Crystal & Symmetry & System & Theory & Remark & Substitution energy [eV] \\
\hline
wurtzite aluminum nitride & - & substitutional sulfur on the nitrogen site, 1 of 24 replaced & DFT (r2SCAN) & - & 5.07 \\
milotaite (PdSbSe) & - & substitutional phosphorus on the selenium site, 1 of 8 replaced & PW91 & doubtful: it includes the strain energy of another functional's geometry & 0.54 \\
trigonal ordered W$_{0.5}$Mo$_{0.5}$S$_{1.75}$Se$_{0.25}$ & #156 & substitutional phosphorus on the sulfur site (site 2 of 7), 1 of 28 replaced & PBE+D3(BJ) & - & 1.80 \\
double perovskite barium magnesium tungstate & - & substitutional tantalum on the tungsten site, 1 of 4 replaced & PW91 & doubtful: it includes the strain energy of another functional's geometry & -0.30 \\
rhombohedral ordered In$_{0.5}$Ga$_{0.5}$As$_{0.5}$Sb$_{0.5}$ & #160 & substitutional cadmium on the gallium site, 1 of 7 replaced & DFT (LDA) & - & 0.00 \\
hexagonal GaTi$_{2}$As$_{3}$ & #187 & substitutional phosphorus on the arsenic site (next to 3 Ga and 3 Ti), 1 of 12 replaced & DFT-PBEsol & - & -0.32 \\
Cu2InGaS4 & I-4 & Zn substituting for Cu (site 1 of 2), 1 in 8 & PET-OMat-S+D3(BJ) (machine-learned potential) & - & -0.11 \\
monoclinic WTi$_{3}$Si$_{8}$ & #6 & substitutional tin on the silicon site (next to 4 Si and 4 Ti), 1 of 32 replaced & RPBE & doubtful: it includes the strain energy of another functional's geometry & 1.53 \\
InAlTe3 & R-3 & Sn substituting for Al, 1 in 6 & rev-vdW-DF2 & doubtful: it includes the strain energy of another functional's geometry & 1.02 \\
rhombohedral BiSbSe$_{2}$Te & #160 & substitutional arsenic on the tellurium site, 1 of 7 replaced & PBE+D3(BJ) & - & 0.81 \\
trigonal ordered W$_{0.25}$Mo$_{0.75}$SeTe & #156 & substitutional bismuth on the tellurium site (site 1 of 4), 1 of 12 replaced & PET-OMat-S+D3(BJ) (machine-learned potential) & - & 1.08 \\
CsCl-type ruthenium monosilicide & #221 & substitutional gallium on the silicon site, 1 of 16 replaced & SevenNet-0 (machine-learned potential) & - & 0.20 \\
cubic titanium carbide & - & substitutional tungsten on the titanium site, 1 of 16 replaced & SevenNet-l3i5 (machine-learned potential) & - & 1.16 \\
trigonal ordered In$_{0.5}$Al$_{0.5}$N & #156 & substitutional tin on the aluminum site, (0001) biaxial strain ε$_{∥}$ = +1.6% (ordered-cell indexing), 1 of 9 sublattice sites & PW91 & doubtful: it includes the strain energy of another functional's geometry & 3.72 \\
hexagonal WTaS$_{4}$ & #187 & substitutional niobium on the tantalum site, 1 of 4 replaced & rev-vdW-DF2 & - & -0.06 \\
monoclinic AgLiCl$_{2}$ & #12 & substitutional cadmium on the lithium site, 1 of 8 replaced & SevenNet-0 (machine-learned potential) & - & 1.78 \\
tetragonal InAgMg$_{6}$ & #123 & substitutional manganese on the magnesium site (next to 4 In and 8 Mg), 1 of 24 replaced & PET-OMat-S (machine-learned potential) & - & 0.64 \\
trigonal Al$_{3}$In$_{3}$SbP$_{2}$As$_{3}$ & #157 & substitutional tin on the aluminum site, 1 of 9 replaced & PET-OMat-S (machine-learned potential) & - & 1.05 \\
Pt3CuAl4 & R3 & Au substituting for Cu, 1 in 4 & PET-MAD-S 1.6 (machine-learned potential) & - & -0.08 \\
monoclinic AlGa$_{5}$N$_{6}$ & #8 & substitutional oxygen on the nitrogen site (site 3 of 6), 1 of 18 replaced & SevenNet-l3i5 (machine-learned potential) & - & -1.30 \\
monoclinic Si$_{2}$GeN$_{4}$ & #11 & substitutional sulfur on the nitrogen site (site 2 of 4), 1 of 16 replaced & MACE-MPA-0+D3(BJ) (machine-learned potential) & - & 2.46 \\
tetragonal MoWTa & #107 & substitutional zirconium on the tantalum site, 1 of 9 replaced & DFT (LDA) & doubtful: it includes the strain energy of another functional's geometry & 0.48 \\
orthorhombic Ni$_{2}$LaAs$_{2}$ & #67 & substitutional cobalt on the nickel site (4-fold site), 1 of 12 replaced & MS2 & doubtful: it includes the strain energy of another functional's geometry & 0.07 \\
MnCl2 & C2/m & Se substituting for Cl, 1 in 24 & DFT (LDA) & doubtful: it includes the strain energy of another functional's geometry & 1.84 \\